Computed values

substitutional Cl at one S site next to a vacant S site in the same S plane of freestanding single-layer 2H-WS₂
functional: r2SCAN+rVV10
remark: a lower bound, as the guest's own compounds aren't counted; not checked against measurements
neutral-state formation energy, W-rich, relative to Cl₂ gas for Cl: 1.50 eV
neutral-state formation energy, S-rich, relative to Cl₂ gas for Cl: 4.05 eV

As on Se's site in free-standing monolayer 2H-WSe2
functional: rev-vdW-DF2
remark: depends on the cell's size; a carrier spreads over the cell; a lower bound, as the guest's own compounds aren't counted; not checked against measurements
neutral-state formation energy at W-rich chemical potentials, with solid arsenic as the As source: 0.88 eV
neutral-state formation energy at Se-rich chemical potentials, with solid arsenic as the As source: 1.62 eV

freestanding 2H-phase MoS₂ monolayer with one S atom replaced by Cl under 2% in-plane biaxial tension
functional: rev-vdW-DF2
remark: a carrier spreads over the cell; not checked against measurements
neutral formation energy from Cl₂ gas and α-S: 1.00 eV